Computed values

amorphous 1:4:1 indium-gallium-zinc oxide, Ga atom (bonded to 4 O; 2.55 Å from the defect) at interstitial H (charge -1; as a hydroxyl; nearest metals Ga at 2.4 Å, In at 2.4 Å, Ga at 2.6 Å, Ga at 2.7 Å and Ga at 3.3 Å); r²SCAN (remark: not checked against measurements; a learned potential made the glass; metals trap two of the electrons, and in HSE06 such forms are almost never as stable as charge +1; includes a lasting rearrangement of the glass; without the cell's charged background, about 0.2 eV higher per unit of positive charge; with the core hole its sign may differ); initial-state Ga 1s core-level binding energy shift relative to the Ga average in the defect-free film -0.34 eV; defect-induced initial-state shift in the Ga 1s binding energy of the same atom -0.30 eV
amorphous InGaZnO4, Ga atom (neighbours O at 1.84, 1.84, 1.86 and 1.88 Å; nearest metal Ga at 2.98 Å; 2.39 Å from the defect) at interstitial H (charge +1; as a hydroxyl; nearest metals Ga at 2.4 Å, Zn at 2.5 Å, Zn at 2.7 Å, Zn at 2.8 Å and Ga at 2.9 Å); r²SCAN (remark: not checked against measurements; a learned potential made the glass; includes a lasting rearrangement of the glass; without the cell's charged background, about 0.2 eV higher per unit of positive charge; with the core hole its sign may differ); initial-state Ga 1s core-level binding energy shift relative to the Ga average in the defect-free film 0.34 eV; defect-induced initial-state shift in the Ga 1s binding energy of the same atom 0.45 eV
glassy Ga2O3, Ga atom (bonded to 4 O; to 5 O without the defect; 2.19 Å from the defect) at an O vacancy holding one H (charge -1; as H on metal; the missing O was bonded to 4 Ga; nearest metals Ga at 1.9 Å, Ga at 2.1 Å, Ga at 2.2 Å, Ga at 2.3 Å and Ga at 3.2 Å); r²SCAN (remark: not checked against measurements; a learned potential made the glass; metals trap two of the electrons, and in HSE06 such forms are almost never as stable as charge +1; without the cell's charged background, about 0.2 eV higher per unit of positive charge; with the core hole its sign may differ); initial-state Ga 1s core-level binding energy shift relative to the Ga average in the defect-free film 0.11 eV; defect-induced initial-state shift in the Ga 1s binding energy of the same atom 0.03 eV
amorphous 2:1:3 indium-gallium-zinc oxide, Ga atom (bonded to 4 O; 3.55 Å from the defect) at an O vacancy holding two H (charge 0; as two H on metals; the missing O was bonded to 1 In and 2 Zn; nearest metals Zn at 2.2 Å, In at 2.2 Å, Zn at 2.4 Å, In at 2.9 Å and Zn at 3.2 Å); r²SCAN (remark: not checked against measurements; a learned potential made the glass; with the core hole its sign may differ); initial-state Ga 1s core-level binding energy shift relative to the Ga average in the defect-free film -0.10 eV; defect-induced initial-state shift in the Ga 1s binding energy of the same atom -0.03 eV
amorphous Ga-Zn oxide (Ga:Zn = 1:2), Ga atom (bonded to 4 O; 3.64 Å from the defect) at interstitial H (charge +1; as a hydroxyl; nearest metals Zn at 2.5 Å, Zn at 2.5 Å, Zn at 2.5 Å, Zn at 2.9 Å and Ga at 2.9 Å); r²SCAN (remark: not checked against measurements; a learned potential made the glass; without the cell's charged background, about 0.2 eV higher per unit of positive charge; with the core hole its sign may differ); initial-state Ga 1s core-level binding energy shift relative to the Ga average in the defect-free film 0.55 eV; defect-induced initial-state shift in the Ga 1s binding energy of the same atom 0.14 eV
amorphous indium gallium oxide with an atomic In:Ga ratio of 1:1, Ga atom (bonded to 4 O; 3.15 Å from the defect) at interstitial H (charge -1; as H on metal; nearest metals Ga at 1.5 Å, In at 1.9 Å, In at 3.1 Å, Ga at 3.2 Å and Ga at 3.2 Å); r²SCAN (remark: not checked against measurements; a learned potential made the glass; usually not the lowest form at this charge; without the cell's charged background, about 0.2 eV higher per unit of positive charge; with the core hole its sign may differ); initial-state Ga 1s core-level binding energy shift relative to the Ga average in the defect-free film 0.01 eV; defect-induced initial-state shift in the Ga 1s binding energy of the same atom -0.43 eV
amorphous 1:2:1 indium-gallium-zinc oxide, Ga atom (bonded to 4 O; 3.31 Å from the defect) at interstitial H (charge -1; as H on metal; nearest metals Ga at 1.5 Å, Ga at 2.7 Å, In at 2.8 Å, Ga at 3.0 Å and Ga at 3.0 Å); r²SCAN (remark: not checked against measurements; a learned potential made the glass; usually not the lowest form at this charge; includes a lasting rearrangement of the glass; without the cell's charged background, about 0.2 eV higher per unit of positive charge; with the core hole its sign may differ); initial-state Ga 1s core-level binding energy shift relative to the Ga average in the defect-free film 0.15 eV; defect-induced initial-state shift in the Ga 1s binding energy of the same atom -0.01 eV
amorphous 1:3:2 indium-gallium-zinc oxide, Ga atom (bonded to 3 O; to 4 O without the defect; 2.42 Å from the defect) at an O vacancy holding one H (charge +1; as H on metal; the missing O was bonded to 2 Ga and 1 Zn; nearest metals Ga at 1.9 Å, Zn at 1.9 Å, Ga at 2.4 Å, Ga at 3.7 Å and Zn at 3.9 Å); r²SCAN (remark: not checked against measurements; a learned potential made the glass; without the cell's charged background, about 0.2 eV higher per unit of positive charge; with the core hole its sign may differ); initial-state Ga 1s core-level binding energy shift relative to the Ga average in the defect-free film 0.97 eV; defect-induced initial-state shift in the Ga 1s binding energy of the same atom 1.22 eV
amorphous 2:2:1 indium-gallium-zinc oxide, Ga atom (bonded to 5 O; 2.92 Å from the defect) at interstitial H (charge +1; as a hydroxyl; nearest metals In at 2.3 Å, Ga at 2.6 Å, In at 2.6 Å, In at 2.7 Å and Ga at 2.9 Å); r²SCAN (remark: not checked against measurements; a learned potential made the glass; without the cell's charged background, about 0.2 eV higher per unit of positive charge; with the core hole its sign may differ); initial-state Ga 1s core-level binding energy shift relative to the Ga average in the defect-free film -0.23 eV; defect-induced initial-state shift in the Ga 1s binding energy of the same atom -0.05 eV
amorphous gallium zinc oxide with an atomic Ga:Zn ratio of 2:1, Ga atom (bonded to 4 O; 3.38 Å from the defect) at an O vacancy holding two H (charge 0; as two H on metals; the missing O was bonded to 3 Ga; nearest metals Ga at 1.6 Å, Ga at 2.2 Å, Ga at 3.1 Å, Zn at 3.2 Å and Ga at 3.3 Å); r²SCAN (remark: not checked against measurements; a learned potential made the glass; with the core hole its sign may differ); initial-state Ga 1s core-level binding energy shift relative to the Ga average in the defect-free film -0.26 eV; defect-induced initial-state shift in the Ga 1s binding energy of the same atom -0.06 eV
amorphous 2:1:2 indium-gallium-zinc oxide, Ga atom (with a share of the trapped electrons; neighbours O at 1.85, 1.90 and 1.94 Å; nearest metal Ga at 2.54 Å; 1.61 Å from the defect) at an O vacancy (charge 0; the missing O was bonded to 1 In and 2 Ga; nearest metals Ga at 1.6 Å, Ga at 1.6 Å, In at 2.7 Å, Ga at 3.2 Å and Zn at 3.3 Å); r²SCAN (remark: not checked against measurements; a learned potential made the glass; with the core hole its sign may differ); initial-state Ga 1s core-level binding energy shift relative to the Ga average in the defect-free film 0.11 eV; defect-induced initial-state shift in the Ga 1s binding energy of the same atom 0.14 eV
amorphous 4:2:3 indium-gallium-zinc oxide, Ga atom (bonded to 4 O; 2.82 Å from the defect) at interstitial H (charge +1; as a hydroxyl; nearest metals Ga at 2.3 Å, Zn at 2.4 Å, Ga at 2.8 Å, In at 3.1 Å and Zn at 3.2 Å); r²SCAN (remark: not checked against measurements; a learned potential made the glass; without the cell's charged background, about 0.2 eV higher per unit of positive charge; with the core hole its sign may differ); initial-state Ga 1s core-level binding energy shift relative to the Ga average in the defect-free film 0.04 eV; defect-induced initial-state shift in the Ga 1s binding energy of the same atom 0.05 eV